Computed values

We ran r²SCAN+rVV10 on BiSc3O6 (Pc, No. 7) and found that its formation energy per atom is -3.2 eV atom⁻¹.
When AlBN2 (P2_1, No. 4) is calculated with DFT (r2SCAN), the formation energy per atom is -1.4 eV atom⁻¹.